At the DFT (r2SCAN) level, Cd substituting for In in InSn in P-6m2 (1 in 18) (remark: doubtful) shows a D(E) averaged from about 0.4 eV below to about 0.4 eV above E_F of 0.465 states/eV per atom.
At the WC level, Pd substituting for Hf (Pd_Hf) in B1 hafnium(IV) carbide (25% Pd substitution) shows a D(E) averaged from about 0.4 eV below to about 0.4 eV above E_F of 0.511 states/eV per atom.
At the DFT (r2SCAN) level, Pt substituting for Pd (Pt_Pd) (4-fold site) in BaP2Pd2 in Cmme, No. 67 (1 out of 12) (remark: doubtful: the cells may differ in a second way, such as a distortion that only some of them made, so their differences needn't come from the stated change) shows a D(E) averaged from about 0.4 eV below to about 0.4 eV above E_F of 0.425 states/eV per atom.
According to DFT (r2SCAN), P substituting for N (P_N) in HfMoN in P3m1, No. 156 (1 out of 9) has a D(E) averaged from about 0.4 eV below to about 0.4 eV above E_F of 0.400 states/eV per atom.
At the r2SCAN+rVV10+SOC level, a neutral Cu-on-Sn antisite defect (Cu_Sn) (site 2 of 3) in Au3CuNi2Sn6 in P-3m1, No. 164 (36-site supercell) shows a D(E) averaged from about 0.4 eV below to about 0.4 eV above E_F of 0.388 states/eV per atom.
According to optB88-vdW, P substituting for Se (P_Se) in CaLaSe2 in I4_1/amd, No. 141 (1 out of 16) has a D(E) averaged from about 0.4 eV below to about 0.4 eV above E_F of 0.337 states/eV per atom.
According to DFT (r2SCAN), a neutral Sn-on-Nb antisite defect (Sn_Nb) in Nb2SnTi in P4_2/mmc, No. 131 (32-site supercell) (remark: doubtful: the average over energy may be far from the value at the Fermi level itself, and can even change the other way) has a D(E) averaged from about 0.4 eV below to about 0.4 eV above E_F of 0.988 states/eV per atom.
At the r2SCAN-L level, AlSb3Zr5 in P6_3/mcm, No. 193 shows a D(E) averaged from about 0.4 eV below to about 0.4 eV above E_F of 0.472 states/eV per atom.
At the hybrid DFT (HSE06) level, Ti3Si2 in P4/mbm shows a D(E) averaged from about 0.4 eV below to about 0.4 eV above E_F of 0.551 states/eV per atom.
At the DFT (r2SCAN) level, GaLuNiSc in I4/mmm, No. 139 shows a D(E) averaged from about 0.4 eV below to about 0.4 eV above E_F of 0.550 states/eV per atom and a mixing energy relative to Sc2NiGa and Lu2NiGa in the P4/mmm structure of 11.72 meV atom⁻¹.
According to DFT-PBEsol, Bi substituting for Ti (Bi_Ti) (site 2 of 2) in N7Ti3Zr4 in P-1, No. 2 (1 out of 6) has a D(E) averaged from about 0.4 eV below to about 0.4 eV above E_F of 0.362 states/eV per atom.
According to DFT-PBEsol, Pt substituting for Ru (Pt_Ru) in FeMgP2Ru in I-4m2, No. 119 (1 out of 5) has a D(E) averaged from about 0.4 eV below to about 0.4 eV above E_F of 0.448 states/eV per atom.
At the hybrid DFT (HSE06) level, CoNiPtSi3 in R3m, No. 160 shows a D(E) averaged from about 0.4 eV below to about 0.4 eV above E_F of 0.358 states/eV per atom.
At the DFT (r2SCAN) level, neutral interstitial Zr (Zr_i) in P2YZr in R-3m, No. 166 (28-site supercell) shows a D(E) averaged from about 0.4 eV below to about 0.4 eV above E_F of 0.370 states/eV per atom.
According to DFT-PBEsol, In5LaY4 in P4/mmm, No. 123 has a D(E) averaged from about 0.4 eV below to about 0.4 eV above E_F of 0.600 states/eV per atom.
At the r2SCAN+SOC level, Cu4Mg3Zr in R-3m, No. 166 shows a D(E) averaged from about 0.4 eV below to about 0.4 eV above E_F of 0.417 states/eV per atom.
At the rev-vdW-DF2 level, Cd substituting for Cu (Cd_Cu) in As2AuBa2Cu in P-6m2, No. 187 (1 out of 4) shows a D(E) averaged from about 0.4 eV below to about 0.4 eV above E_F of 0.322 states/eV per atom.
According to DFT-PBEsol, the (110) surface of PuSb2 in Cmce (8.6 Å film) has a D(E) averaged from about 0.4 eV below to about 0.4 eV above E_F of 2.462 states/eV per atom, a degree of spin polarisation around E_F of 86.52 % and a maximum spin magnetic moment on a single atom of 5.061 μ_B.
At the r2SCAN+rVV10 level, Al6Fe in Cmcm, No. 63 shows a D(E) averaged from about 0.4 eV below to about 0.4 eV above E_F of 0.296 states/eV per atom.
At the DFT (r2SCAN) level, Ru substituting for Fe (Ru_Fe) in Co2FeGa2Ir2Mn in P-4m2, No. 115 (1 out of 4) shows a D(E) averaged from about 0.4 eV below to about 0.4 eV above E_F of 0.385 states/eV per atom, a degree of spin polarisation around E_F of 21.38 %, a total spin magnetic moment of the cell of 36.84 μ_B and a maximum spin magnetic moment on a single atom of 3.499 μ_B.
At the DFT (r2SCAN) level, Se substituting for O (Se_O) in cubic perovskite BaFeO3 (8.33% Se substitution) shows a D(E) averaged from about 0.4 eV below to about 0.4 eV above E_F of 0.255 states/eV per atom, a degree of spin polarisation around E_F of 18.07 %, a total spin magnetic moment of the cell of 16.09 μ_B and a maximum spin magnetic moment on a single atom of 3.369 μ_B.
According to DFT-PBEsol, GaLa2Pt6 in C2/m, No. 12 has a D(E) averaged from about 0.4 eV below to about 0.4 eV above E_F of 0.388 states/eV per atom.
According to r2SCAN+D3(BJ), a neutral N-site vacancy (v_N) (site 4 of 5) in N5Nb3TaV in P3m1, No. 156 (40-site supercell) has a D(E) averaged from about 0.4 eV below to about 0.4 eV above E_F of 0.188 states/eV per atom.
At the DFT-PBEsol level, AgCr4Se4Te4Zn in Imm2, No. 44 shows a D(E) averaged from about 0.4 eV below to about 0.4 eV above E_F of 0.284 states/eV per atom, a degree of spin polarisation around E_F of 55.56 %, a maximum spin magnetic moment on a single atom of 2.926 μ_B and a mixing energy relative to Cr4AgZnTe8 and Cr4AgZnSe8 in the F-43m structure of 18.69 meV atom⁻¹.
At the vdW-DF2 level, Mo substituting for Ru (site 5 of 5) in Ru5Ir2Ni3 in P3m1 (20% Mo) shows a D(E) averaged from about 0.4 eV below to about 0.4 eV above E_F of 1.164 states/eV per atom, a degree of spin polarisation around E_F of -22.34 %, a total spin magnetic moment of the cell of 1.649 μ_B and a maximum spin magnetic moment on a single atom of 0.602 μ_B.
According to DFT (LDA), Al substituting for Ni (Al_Ni) in CoNi2Sn4 in R-3m, No. 166 (25% Al substitution) has a D(E) averaged from about 0.4 eV below to about 0.4 eV above E_F of 0.575 states/eV per atom.
At the SG4 level, La4GeTe3 in Cmmm shows a D(E) averaged from about 0.4 eV below to about 0.4 eV above E_F of 0.475 states/eV per atom.
According to DFT-PBEsol, the neutral He interstitial (He_i) in IrPt3Sb8 in R-3, No. 148 (24-site supercell) has a D(E) averaged from about 0.4 eV below to about 0.4 eV above E_F of 0.367 states/eV per atom.
According to DFT (r2SCAN), Mn substituting for Hf in MgHfPd2 in Fm-3m (1 in 8) has a D(E) averaged from about 0.4 eV below to about 0.4 eV above E_F of 0.544 states/eV per atom, a degree of spin polarisation around E_F of -2.12 %, a total spin magnetic moment of the cell of 4.254 μ_B and a maximum spin magnetic moment on a single atom of 4.377 μ_B.
According to DFT (LDA), a neutral Ga-site vacancy (V_Ga) in Ga2InTi5 in I4/mcm, No. 140 (32-site supercell) has a D(E) averaged from about 0.4 eV below to about 0.4 eV above E_F of 1.232 states/eV per atom.
At the DFT-PBEsol level, a neutral Ti vacancy (site 2 of 3) in Ti3NbAl2C2 in P3m1 (32-atom cell) shows a D(E) averaged from about 0.4 eV below to about 0.4 eV above E_F of 0.575 states/eV per atom.
According to hybrid DFT (HSE06), a neutral Ir vacancy in Zr4IrGa in I422 (24-atom cell) has a D(E) averaged from about 0.4 eV below to about 0.4 eV above E_F of 0.783 states/eV per atom.